Calculated properties

* Langmuir–Hinshelwood step from Ir(acac)3* and O* to Ir(CH3C(O)CC(CH3)O)(acac)2* and OH* on Ir(111), acac: acetylacetonate: optB88-vdW//rev-vdW-DF2 (remark: this method puts whole depositions too far uphill) reaction energy with each species adsorbed separately -0.65 eV
* bare β-Si3N4(0001), reaction SiH3(NiPr2) → SiH3* + NiPr2* (dissociative adsorption), 1.50 nm² cell: HSE06-D3(BJ)//r²SCAN+rVV10 (remark: not checked against measurements) reaction energy (from the separated reactants to the product, at the best site found) -3.83 eV
* cyclo[CCCH2CH2CCCH2CH]* → cyclo[CCCH2CHCCCHCH2]* + H* on Rh(211): r²SCAN+rVV10//rev-vdW-DF2 (remark: not checked against measurements; the slab's lower magnetic state isn't used) reaction energy with each species adsorbed separately -0.11 eV
* bare Mo(110), reaction HfCl4 → HfCl3* + Cl* at a full inhibitor layer of pyridine (bound by pyridine → C5H4N* + ½ H2; 4.6 per nm²), less one molecule per cell,, 1.54 nm² cell: r²SCAN+rVV10 (remark: not checked against measurements; the inhibitors move aside, over an unknown barrier) reaction energy with the products still adsorbed, referenced to the separated reactants -1.04 eV